Calculated properties

| Crystal | Case | Theory | Remark | Result |
|---|---|---|---|---|
| clean (100) surface of cubic TaN after uptake of 2.6 F atoms/nm² | reaction HF(g) → F(surface) + 1/2 H2(g), periodic surface cell, 0.77 nm² in area | r²SCAN+rVV10 | not checked against measurements; the starting surface has a lower form | coverage-averaged reaction energy, 0 → this coverage -2.10 eV |
| N-covered Mo(211) at a coverage of 8.3 N atoms/nm², starting from the clean surface | reaction N(g) → N(surface), periodic surface cell, 0.97 nm² in area | r²SCAN+rVV10 | this method missed its lab check; a rebuilt layer, which a real surface needn't reach; r2SCAN+rVV10's magnetism here may be an artefact | coverage-averaged reaction energy, 0 → this coverage -6.50 eV |
| SrO-terminated, hydroxylated and reconstructed tetragonal SrTiO<sub>3</sub>(001) surface with two-Sr-bridging OH and lattice OH, after exchanging 5.0 OH per nm² for F | reaction OH(surface) + HF(g) → F(surface) + H2O(g), periodic surface cell, 1.21 nm² in area | rev-vdW-DF2//r²SCAN+rVV10 | not checked against measurements | coverage-averaged reaction energy, 0 → this coverage -0.64 eV; ΔE<sub>r</sub> averaged over the coverage interval starting at 3.3 nm⁻² and ending at this coverage -0.44 eV |
| N-covered Ru(10-10) at a coverage of 17.4 N atoms/nm², starting from the clean surface | reaction NH3(g) → N(surface) + 3/2 H2(g), periodic surface cell, 0.92 nm² in area | RPBE//r²SCAN+rVV10 | r2SCAN+rVV10 missed its lab check; a rebuilt layer, which a real surface needn't reach; r2SCAN+rVV10's magnetism here may be an artefact | coverage-averaged reaction energy, 0 → this coverage 1.10 eV |
| H-terminated 4H-SiC(000-1) (one H per top C atom) after adsorption of 6.1 O per nm² | reaction O(g) → O(surface), periodic surface cell, 0.98 nm² in area | HSE06//r²SCAN+rVV10 | r2SCAN+rVV10 missed its lab check on metals; a rebuilt layer, which a real surface needn't reach; on the hexagonally stacked one of this polytype's two terraces; this coverage is unstable against its neighbours, or a lower structure was missed | coverage-averaged reaction energy, 0 → this coverage -4.96 eV |
| I adsorbed on clean Si(100)-p(2×2) with tilted dimers, 13.5 atoms/nm² | reaction 1/2 I2(g) → I(surface), periodic surface cell, 1.18 nm² in area | RPBE//r²SCAN+rVV10 | r2SCAN+rVV10 missed its lab check on metals; a rebuilt layer, which a real surface needn't reach | coverage-averaged reaction energy, 0 → this coverage -0.48 eV; ΔE<sub>r</sub> averaged over the coverage interval starting at 10.2 nm⁻² and ending at this coverage 0.32 eV |
| S-covered Au(100) at a coverage of 11.9 S atoms/nm², starting from the clean surface | reaction 1/2 S2(g) → S(surface), periodic surface cell, 1.34 nm² in area | rev-vdW-DF2//r²SCAN+rVV10 | r2SCAN+rVV10 missed its lab check; a rebuilt layer, which a real surface needn't reach | coverage-averaged reaction energy, 0 → this coverage -0.92 eV; ΔE<sub>r</sub> averaged over the coverage interval starting at 8.9 nm⁻² and ending at this coverage -0.68 eV |
| hydroxyl-terminated cubic bixbyite Y<sub>2</sub>O<sub>3</sub>(111) carrying 3.1 bridging OH groups per nm², after 2.1 OH groups per nm² were each replaced by one Br | reaction OH(surface) + HBr(g) → Br(surface) + H2O(g), periodic surface cell, 1.94 nm² in area | RPBE//r²SCAN+rVV10 | not checked against measurements | coverage-averaged reaction energy, 0 → this coverage -0.80 eV; ΔE<sub>r</sub> averaged over the coverage interval starting at 1.0 nm⁻² and ending at this coverage -0.62 eV |